DFT results

formula & system & method & magnetization M [Bohr magnetons per atom] \\
\hline
PdNi & thin film exposing the (110) face, about 9 Å thick ({100} on the underlying cubic axes), with Cu for the outermost Pd & GGA-PBEsol & 0.41 \\